With DFT-LDA, we obtain for rhombohedral CoAgAl4 (space group R-3m, no. 166) a DOS within ~0.4 eV of EF of 0.491 states/eV per atom.
With DFT (PBE), we obtain for Ge at the B position (Ge_B) in a sheet of boron nitride (BN) (sublattice concentration 1/16) (remark: doubtful) a conduction band minimum below the vacuum level of 4.20 eV.
Calculations on the (100) surface plane of PbFCl-type SrFBr (8.4 Å slab) with revPBE yield a conduction band minimum below the vacuum level of 1.46 eV.
Calculations on Hg at the Ga position (Hg_Ga) (site 4 of 5) in monoclinic Ga5AlAs6 (space group Pm, no. 6) (sublattice concentration 1/10) with DFT (r2SCAN) yield a lattice constant a of 6.963 Å, a lattice parameter b of 4.022 Å, a unit-cell parameter c of 9.917 Å, an average distance from the dopant site to its 4 nearest neighbors of 2.588 Å and a volume change per atom of 1.654 %.
Calculations on triclinic GaBAl6P8 (space group P1, no. 1) with GFN1-xTB (tight binding) yield a V/N of 20.3 A^3/atom.
With DFT (PBE), we obtain for Al at the Hg position (Al_Hg) (site 4 of 4) in monoclinic Hg3SSeBr2 (space group C2, no. 5) (dopant: Al, 16.7%) a computed maximum gap around the Fermi energy of 0.929 eV and a computed E_gap (HOMO-LUMO) of 0.000 eV.
With DFT (r2SCAN), we obtain for W2MoCrN4 (space group Cm) a net spin moment of 0.31 Bohr magnetons per atom.
With optB88-vdW, we obtain for the (100) surface plane of orthorhombic SiGeO4 (space group Cmmm, no. 65) (6.1 Å slab) an ionization potential (IP) of 8.33 eV.
Calculations on Rb3AgAu2C6N6 (space group P-1) with PBE+D3 (remark: doubtful: it includes the strain energy of another functional's geometry) yield an energy of mixing ΔE_mix (reference states: RbAuC2N2 and RbAgC2N2, both in space group R-3) of -0.387 meV/atom.
Calculations on C49 titanium disilicide (space group Cmcm, no. 63) with DFT (r2SCAN) yield a DOS within ~0.4 eV of EF of 0.265 states/eV per atom.
With DFT (PBEsol), we obtain for Al substituting for Fe (site 1 of 4) in NiFe (space group P4mm) (25% Al) a DOS within ~0.4 eV of EF of 0.842 states/eV per atom, a spin polarisation near the Fermi level of -38.63 %, a total spin magnetic moment of the cell of 9.341 μB and a largest single-site spin moment (m_max) of 2.714 μB.
Calculations on a (001)-oriented slab of silica (SiO2) (about 9 Å thick, with selenium in place of the outermost oxygen) with HSE06@PBE yield a conduction band minimum below the vacuum level of 3.66 eV.
Calculations on Cd at the Ga position (Cd_Ga) (site 2 of 4) in trigonal InGa4AlSb6 (space group P3m1, no. 156) (sublattice concentration 1/12) with DFT (PBE) yield a lattice constant a of 4.453 Å, a unit-cell parameter c of 21.82 Å, an average distance from the dopant site to its 4 nearest neighbors of 2.801 Å and a volume change per atom of 0.708 %.
Calculations on an ultrathin sheet of rhombohedral GeSb2Se2Te2 (space group R3m, no. 160) (2 layers thick) with DFT (r2SCAN) (remark: doubtful) yield an electron work function of 5.96 eV.
With DFT-LDA, we obtain for tetragonal CsRbCl2 (space group P4/mmm, no. 123) a highest phonon frequency at q = 0 for the cell used in the calculation of 156.1 cm^-1 and an energy of mixing ΔE_mix (reference states: RbCl and CsCl, both in space group Pm-3m) of 12.45 meV/atom.
Calculations on TiMoN2 (space group P63/mmc) with DFT (PBEsol) yield a DOS within ~0.4 eV of EF of 0.520 states/eV per atom.
Experiment gives Ta2O5 (phase not stated) a band gap of 4.2 eV (300 K). Calculations on B-Ta2O5 (space group C2/c) with HSE06@PBE yield a computed band gap of 5.01 eV.
Calculations on the (001) surface plane of monoclinic scandium aluminate (ScAlO3) (space group C2/m, no. 12) (19.2 Å slab) with DFT (PBE) yield a specific surface energy of 0.92 J/m².
With PBE+D3(BJ), we obtain for the (100) surface of rutile GeO2 (space group P42/mnm) (9.0 Å film) an ionization potential (IP) of 8.38 eV.
Calculations on Ni2InBi (space group Pmn21) with optB88-vdW yield a V/N of 18.1 A^3/atom.
With PET-OMAD-S (machine-learned potential), we obtain for the (010) surface plane of β-gallium(III) selenide (space group Cc, no. 9) (18.0 Å slab) a specific surface energy of 0.36 J/m².
Calculations on the (10-10) surface plane of trigonal TiTaN2 (space group P-3m1, no. 164) (10.2 Å slab) with DFT (PBE) yield a DOS within ~0.2 eV of EF of 0.493 states/eV per atom.
Calculations on monoclinic Ge3Sn3Si2 (space group Cm, no. 8) with DFT (PBEsol) yield a formation enthalpy of 0.08 eV per atom.
With rVV10, we obtain for an ultrathin sheet of tetradymite-type Sb2SeTe2 (1L) a formation enthalpy of -0.10 eV per atom.
Measurements on ZrN (Fm-3m) find a work function of 3.9 eV. Calculations on the (10-10) surface plane of hexagonal zirconium nitride (ZrN) (space group P63/mmc, no. 194) (5.5 Å slab) with DFT (PBEsol) yield an electron work function of 3.92 eV.
Calculations on trigonal YScInN3 (space group P3m1, no. 156) with DFT (PBE) yield a formation enthalpy of -1.07 eV per atom.
With PET-MAD-S 1.6 (machine-learned potential), we obtain for Sb at the Ta position (Sb_Ta) in trigonal TiTaNb2N4 (space group P3m1, no. 156) (sublattice concentration 1/4) a substitutional energy of 6.42 eV.
Measurements on Zr3Hg (Pm-3n) find a = 5.558 Å (cubic, X-ray diffraction). Calculations on cubic Zr3Hg (space group Pm-3n, no. 223) with DFT (PBEsol) yield a lattice constant a of 5.518 Å.
With BLYP, we obtain for the (110) surface plane of orthorhombic BaCaSi4 (space group C2221, no. 20) (19.5 Å slab) an electron work function of 2.40 eV.
With PET-OMat-S (machine-learned potential), we obtain for Fe at the Nb position (Fe_Nb) in trigonal NbWS2Se2 (space group P3m1, no. 156) (sublattice concentration 1/4) (remark: doubtful: it includes the strain energy of another functional's geometry) a substitutional energy of 1.60 eV.
With BLYP, we obtain for the (001) surface plane of scheelite zirconium germanate (7.9 Å slab) a conduction band minimum below the vacuum level of 3.49 eV.
Calculations on the (100) surface plane of monoclinic Sc5AlN6 (space group C2/m, no. 12) (14.2 Å slab) with DFT (PBE) yield an ionization potential (IP) of 3.15 eV.